crystal & space group & system & method & mean distance from Mg to 4 C neighbours (for the defect's Mg) [Å] \\
\hline
4H-silicon carbide & P63mc, No. 186 & As-Mg pair (As_{Si}–Mg_{Si}), 4H structure, net charge +1, Cs-symmetric geometry & PBEsol at r²SCAN's lattice & 2.096 \\